Q: What does r²SCAN give for a Cd-on-Ge substitution (Cd_Ge) in α-quartz GeO₂ (P3₁21) (11.1% Cd)?
A: The lattice constant c is 5.633 angstrom, the mean dopant–neighbour distance over the 4 closest atoms is 2.123 angstrom and the relative variation of the volume per atom is 3.917 %.

Q: What does r²SCAN+D3(BJ) give for Ta substituting for As in beta-As2Te3 (R-3m) (1 in 14) (remark: doubtful)?
A: The lattice constant c is 29.61 angstrom.

Q: What does GGA-PBEsol give for a Te-on-Br substitution (Te_Br) in trigonal CsGeBiBr₆ (P312) (1 in 18)?
A: The lattice constant c is 7.919 angstrom, the mean dopant–neighbour distance over the 2 closest atoms is 2.845 angstrom and the relative variation of the volume per atom is -1.447 %.

Q: What does r²SCAN give for a Ru-on-Ir substitution (Ru_Ir) in tetragonal Ir₄InSe₈ (I4̄m2) (1 in 8)?
A: The lattice constant c is 10.86 angstrom, the mean dopant–neighbour distance over the 6 closest atoms is 2.533 angstrom and the relative variation of the volume per atom is -1.071 %.

Q: What does GGA-PBEsol give for a S-on-F substitution (S_F) (site 2 of 4) in tetragonal BaBr₂F₈ (I4̄) (1 in 32)?
A: The lattice constant c is 7.896 angstrom, the mean separation between the doped site and its nearest neighbour (NN) is 2.138 angstrom and the relative variation of the volume per atom is 2.750 %.

Q: What does r²SCAN give for a Zn-on-In substitution (Zn_In) in rhombohedral Pd₄In₃ (R3̄) (1 in 12)?
A: The lattice constant c is 5.584 angstrom, the mean dopant–neighbour distance over the 14 closest atoms is 2.943 angstrom and the relative variation of the volume per atom is -1.539 %.